Computed values

## C6 Nb2 Ta3 Ti1 (P-1), neutral titanium antisite on the tantalum site (site 2 of 2), 24 atoms/cell
r2SCAN+SOC results
density of states within about 0.4 eV of the Fermi level: 0.327 states/eV per atom

## hexagonal Gd2O3 (P-3m1), sodium dopant on a gadolinium site, 25% Na doping
LDA results
net spin moment of the cell: 19 μB
largest spin moment on one atom: 6.825 μB

## Cu1 Ir2 La2 (Immm)
PBEsol results
formation energy: -0.51 eV per atom

## MoO3-II (P21/m), yttrium dopant on a molybdenum site, 1 out of 8
LDA results
remark: doubtful: it includes the strain energy of another functional's geometry
substitution energy: 2.14 eV

## Br1 Cr2 I1 Te2, 2D slab
optPBE-vdW results
remark: doubtful
work function: 5.57 eV

## Cd1 I6 Sn2 (C2/m), 2D slab, number of layers: 2
TASK results
electron affinity: 3.16 eV

## Ga1 O1 P1 S3 (P1)
r2SCAN+D3(BJ) results
remark: doubtful: it includes the strain energy of another functional's geometry
formation energy: -0.97 eV per atom

## eta-carbide-type Ti4Cu2O, germanium dopant on a copper site, 1 out of 8
PBEsol+DMFT results
largest lasting moment of a d shell in the paramagnet: 0.443 μB
largest instantaneous moment of a d shell: 1.685 μB

## ScBiSb2Se6, sheet
mTASK results
remark: doubtful
electron affinity: 3.76 eV

## Zr2NiGeSi (C2/m)
r²SCAN results
volume: 16.4 Å³ per atom

## Nb1 Ru2 Ti1(110) (P4/mmm), 10.8 Å thick layer
GAM results
work function: 4.21 eV

## Tl4InBr5 (I4/m), (100) surface, 10.3 Å film
HSE06 results
theoretical band gap: 3.12 eV

## Co4 Fe1 (I4/m)
BEEF-vdW results
remark: doubtful: it includes the strain energy of another functional's geometry
formation energy: 0.04 eV per atom

## ordered Hg0.25Zn0.75Te (P1)
r2SCAN+D4 results
theoretical widest gap near the Fermi level: 1.057 eV
theoretical gap between filled and empty levels: 1.057 eV

## Au1 Ga1 S2(010) (Cc), 16.8 Å thick layer
HSE06 results
ionization potential: 6.39 eV

## In3 O6 V1 (R3)
HSE06 results
remark: doubtful: it includes the strain energy of another functional's geometry
energy of mixing from In2O3 and V2O3 in the R-3c structure: 21.31 meV/atom

## Pd5Cu3 (Cmmm), neutral Pd vacancy (site 3 of 3), 32-atom cell, Pd-rich
MACE-MPA-0 (machine-learned potential) results
formation energy: 1.26 eV

## ordered Sn0.3125Ge0.25Si0.4375 (Pm), neutral missing tin atom (next to 1 Ge, 2 Si and 1 Sn), 32-atom simulation cell, with respect to the elemental phases
MS1 results
remark: doubtful: it includes the strain energy of another functional's geometry
formation energy: 1.04 eV

## chalcopyrite AgAlSe2, lithium dopant on a silver site, 1 out of 8
HSE06 results
theoretical widest gap near the Fermi level: 2.493 eV
theoretical gap between filled and empty levels: 2.493 eV
expt.: undoped AgAlSe2 (chalcopyrite, I-42d): band gap 2.55 eV

## As1 In4 N2 P1 (P3m1), tellurium dopant on a phosphorus site, 1 out of 4
SOGGA11 results
density of states within about 0.4 eV of the Fermi level: 0.106 states/eV per atom

## Se8 Sn3 Te1, iodine dopant on a selenium site (next to 3 Sn) in a sheet, 1 out of 24
LDA results
work function: 5.17 eV

## Al4 Cu3 Ru1 (P4/mmm)
r²SCAN results
lattice constant a: 4.166 Å
lattice constant c: 5.979 Å

## chalcopyrite CuInTe2, lutetium dopant on an indium site, 1 out of 8
BEEF-vdW results
theoretical widest gap near the Fermi level: 0.297 eV
theoretical gap between filled and empty levels: 0.297 eV
expt.: undoped CuInTe2 (chalcopyrite, I-42d): band gap 0.95 eV (298 K)

## Heusler TiCo2Al (Fm-3m), Ta substituting for Co, 1 in 16
PBEsol+DMFT results
largest lasting moment of a d shell in the paramagnet: 0.388 μB
largest instantaneous moment of a d shell: 1.589 μB